First-principles data

PET-OMat-S (machine-learned potential) predicts that Cs3Bi (space group Fm-3m) has a C11 of 7.69 GPa, a C12 of 8.05 GPa and a C44 of 6.59 GPa.

PBE predicts that TaVN2 (space group P-6) (remark: doubtful: it includes the strain energy of another functional's geometry) has an enthalpy of formation of -1.11 eV/atom.

PET-OMat-S (machine-learned potential) predicts that RuIr3Sn4 (space group R3) (remark: without LO-TO splitting) has a highest Γ-point phonon frequency of 194 1/cm.

PBEsol gives ordered In0.25Al0.75N (space group Cm) (-1.5% uniaxial strain along [010]) a cell volume per atom of 11.5 Å³ per atom.

PBE+D3(BJ) predicts that TiPt3SSe7 (space group P3m1) (-1.2% biaxial strain in the (11-20) plane) has an ε_zz (z normal to the (11-20) plane) of 0.652 %.

LDA gives ScGaN2 (space group Pmc21) (remark: doubtful: it includes the strain energy of another functional's geometry) an enthalpy of formation of -1.52 eV/atom.

PBE gives SrBeTiPb2 (space group P4/nmm) (-1.5% biaxial strain in the (001) plane) a cell volume per atom of 24.5 Å³ per atom.

optB88-vdW predicts that TaWRu3Co3 (space group P4mm) (+1.5% biaxial strain in the (001) plane, other dimensions held) has a density of states within about 0.2 eV of the Fermi energy of 0.932 states/eV per atom, a strain-induced change in total energy of 11.74 meV atom⁻¹ and an average of the two in-plane principal stresses (tension taken as positive) of 8.617 GPa.